First-principles data

According to r²SCAN, the O vacancy in hafnon (hafnium silicate) has a metastable transition level above valence band (+2/+1) of 2.63 eV, a metastable transition level above valence band (+1/0) of 2.26 eV, a metastable transition level above valence band (0/-1) of 5.51 eV and a metastable transition level above valence band (-1/-2) of 5.45 eV. According to HSE, the complex formed by a Zr-on-Hf substitution and a C-on-O substitution in monoclinic hafnium oxide (P2_1/c) (remark: C_O–Zr_Hf(+6) has rearranged away from the named sites; C_O–Zr_Hf(+6) may not be converged) has a metastable transition level above valence band (+6/+5) of 2.69 eV and a metastable transition level below conduction band (+6/+5) of 3.00 eV. According to HSE, the complex formed by Li at an interstitial site and a N-on-As substitution in gallium arsenide (GaAs) (remark: the host may rearrange around N_As–Li_i(-1)) has a metastable transition level above valence band (0/-1) of 1.03 eV and a metastable transition level below conduction band (0/-1) of 0.32 eV. According to HSE, the complex formed by H at an interstitial site and a Hf-on-Ge substitution in α-quartz germanium dioxide (P3_121) has a metastable transition level above valence band (+1/0) of 5.37 eV and a metastable transition level below conduction band (+1/0) of 0.10 eV.